Calculated properties

With SevenNet-0 (machine-learned potential), we obtain for Ta<sub>2</sub>Nb<sub>3</sub>V<sub>2</sub>C<sub>7</sub> (#160) a C44 of 111.9 GPa and a ν<sub>H</sub> of 0.353.
Calculations on a neutral S vacancy (next to 6 Mg) in SnMgS<sub>2</sub> (#47) (24-atom cell, from the pure elements) with PBEsol yield an E<sub>form</sub> of 4.18 eV.
Calculations on IrKSe<sub>2</sub> (#166) with PBEsol (remark: doubtful) yield an average electron effective mass of 0.30 m_e.
With PBEsol, we obtain for InCa<sub>3</sub>N<sub>3</sub> (#63) a softest optical mode frequency at q = 0 (negative if unstable) of 102.1 cm⁻¹.
Calculations on Zn5IrPd10 (Immm) with PET-MAD-S 1.6 (machine-learned potential) yield a G<sub>H</sub> of 46.18 GPa, a Young's modulus (Voigt–Reuss–Hill average) of 125.8 GPa, a Γ-point frequency of the computational cell's topmost phonon branch of 229.4 cm⁻¹, a ν<sub>H</sub> of 0.361, a longitudinal sound speed in the polycrystalline material of 4.301 km s⁻¹ and a shear sound speed (polycrystalline) of 2.003 km s⁻¹.
Calculations on the (100) facet of plutonium oxybromide (#129) (4.0 Å film) with PBEsol yield an average nearest-neighbor distance of 2.458 Å, a height difference between the highest and lowest nuclei in the film of 2.863 Å and a shortest nearest-neighbor distance of 2.194 Å.
With PBEsol, we obtain for SnAg<sub>2</sub>LaGe (#107) a DOS within ~0.2 eV of E<sub>F</sub> of 0.243 states/eV per atom, a G<sub>H</sub> of 40.79 GPa, a Young's modulus (Voigt–Reuss–Hill average) of 105.5 GPa, a C11 of 132.3 GPa, a C12 of 52.33 GPa and a C13 of 66.55 GPa.
With r²SCAN, we obtain for a neutral Co-on-Al antisite in Fe2CoAl4 (I4/mmm) (28-atom cell, from the pure elements) (remark: doubtful) an E<sub>form</sub> of 0.63 eV.
With PBEsol, we obtain for Ru<sub>5</sub>TaSi<sub>4</sub> (#123) (remark: doubtful) a DOS within ~0.2 eV of E<sub>F</sub> of 0.332 states/eV per atom.
With PBEsol, we obtain for a neutral Al vacancy (9-fold site) in Y3Ru2Al9 (Immm) (42-atom cell, from the pure elements) an E<sub>form</sub> of 2.11 eV.
With r²SCAN, we obtain for a Sc-on-Pb substitution in tetragonal lead titanate (#99) (1 in 8) a lattice parameter a of 3.823 Å, a lattice parameter c of 4.516 Å and a ΔV<sub>atom</sub>/V<sub>atom</sub> of -0.385 %.
With PET-OMat-S (machine-learned potential), we obtain for the (001) facet of SnLaMg (#139) (8.2 Å film) a surface formation energy of 0.50 J m-2.
Calculations on the (010) surface of Zr3Ti2N5 (Immm) (8.9 Å film) with HSE12s yield a calculated E<sub>gap</sub> of 0.00 eV.
With PET-OMat-S (machine-learned potential), we obtain for a Fe-on-Pd substitution (site 2 of 2) in TiAl3-type InPd<sub>3</sub> (1 in 24) a substitution energy of 0.96 eV.
Calculations on a Sb-on-Si substitution (site 1 of 4) in ordered Hf<sub>0.5</sub>Ti<sub>0.5</sub>WSi<sub>2</sub> (#6) (1 in 16) with r²SCAN+SOC (remark: doubtful: it includes the strain energy of another functional's geometry) yield a substitution energy of 2.45 eV.
With HSE06, we obtain for the (001) facet of BiCuSrS<sub>3</sub> (#11) (8.4 Å film) a VBM depth below vacuum of 5.34 eV.